Simulation summary

DFT (LDA) run on InGa4AlSb6 (Pm) finished: E_mix (ref. In5AlSb6 and Ga5AlSb6, both Pm) = 8.300 meV/atom
MS2 run on monoclinic In2Ga3AlSb6 (Pm) (remark: doubtful: it includes the strain energy of another functional's geometry) finished: E_mix (ref. In5AlSb6 and Ga5AlSb6, both Pm) = 11.96 meV/atom